{"formula": "O_i near the a-HfO2/1L-WS2 interface", "case": "0.1 Å into the monolayer WS2 from interface 1, bonded to 1 S at charge 0, bonded to 1 H + 1 Hf at charge -2", "xc": "TASK", "remark": "one site in one model; the defect moves or rebonds away from this site; the same calculation in HSE06 missed its lab check", "Et − EV (0/-2, ML WS2) [eV]": 1.11}